DFT results

According to r2SCAN+rVV10, a (02-21)-oriented KBa6CaBi3Te3 surface [R3, no. 146] has a specific surface energy of 0.56 J m-2.
According to r2SCAN, a (102)-oriented ordered Ta0.5Nb0.5 surface [P4/nmm, no. 129] has a specific surface energy of 2.39 J m-2.
According to r2SCAN+rVV10, a (101)-oriented Y5GaTe5 surface [C2/m, no. 12] has a specific surface energy of 0.66 J m-2.
According to r2SCAN, a (01-12)-oriented YHfPd6 surface [R-3m, no. 166] has a specific surface energy of 1.70 J m-2.
At the r2SCAN level, a (001)-oriented Zr2RuPd2 surface [I4/mmm, no. 139] shows a specific surface energy of 1.81 J m-2.
According to r2SCAN, a (01-1)-oriented Li7AlNb2O10 surface [P-1, no. 2] (remark: may be polar) has a specific surface energy of 1.06 J m-2.
According to r2SCAN+rVV10, a (110)-oriented ordered TiRu2Sn0.5Ge0.5 surface [I41/amd, no. 141] has a specific surface energy of 2.61 J m-2.
At the r2SCAN level, a (10-11)-oriented NaGaGeO4 surface [R3, no. 146] shows a specific surface energy of 1.10 J m-2.
According to r2SCAN, the (110) surface of alpha-SnS [Pnma] has a specific surface energy of 0.28 J m-2.
According to r2SCAN, a (11-1)-oriented Cs3TiS3 surface [C2/m, no. 12] has a specific surface energy of 0.19 J m-2.
According to r2SCAN, a (130)-oriented AgCu4I5 surface [I-4, no. 82] has a specific surface energy of 0.16 J m-2.
At the r2SCAN level, a (331)-oriented Y2Pt2O7 surface [Fd-3m, no. 227] (remark: may be polar) shows a specific surface energy of 1.89 J m-2.